DFT results

Within r2SCAN meta-GGA, Ag4O3 (space group C2/m) is found to have a density ρ of 7.07 g/cm3, a decomposition energy ΔE_d (compound minus competing phases) of 18 meV/atom, a cohesive energy per atom of 2.99 eV/atom and an electronic DOS g(E_F) of 0.28 per eV per atom.